Calculated properties

We ran HSE06 on r2SCAN geometries on a metal with a share of the trapped electrons at an O vacancy holding one H (charge -1; with two electrons trapped on metals) in amorphous oxide with a metal composition of In:Ga:Zn = 1:1:2 (remark: such values missed their lab check; a learned potential made the glass; some sites may ionize in a larger cell; some sites include a lasting rearrangement of the glass; most sites are probably less stable than at charge +1) and found that its magnitude of the ⁷¹Ga quadrupole coupling constant C_Q, averaged over 12 sites where the metal is Ga is 23.6 MHz, its minimum absolute ⁷¹Ga quadrupolar coupling constant C_Q among 12 sites where that atom is Ga is 14.3 MHz, its absolute ⁷¹Ga C_Q (highest of 12 sites where that metal is Ga) is 33.7 MHz and its 1σ scatter in the magnitude of C_Q(⁷¹Ga) over 12 sites occupied by Ga is 6.0 MHz.